DFT results

Crystal; System; Method; Remark; Result
substitutional carbon (C_O) near the interface in an amorphous HfO2-on-InGaZn4O7 stack, both layers amorphous; in the amorphous HfO2, 0.2 Å away from interface 1; HISS; "one site in one model; a metastable level in HSE06; includes a wider rearrangement of the stack; an unsure charge correction; its depth differs with its charge; the same calculation in HSE06 missed its lab check"; (+5/+4) charge transition level above the VBM of amorphous InGaZn4O7 1.86 eV
oxygen vacancy (V_O) close to the interface between amorphous Al2O3 and amorphous InGaZn4O7; in the amorphous Al2O3, 0.4 Å away from interface 2; r2SCAN meta-GGA; "one site in one model; a metastable level in HSE06; the defect moves or rebonds away from this site; the same calculation in HSE06 missed its lab check"; (+1/0) charge transition level above the VBM of amorphous InGaZn4O7 0.50 eV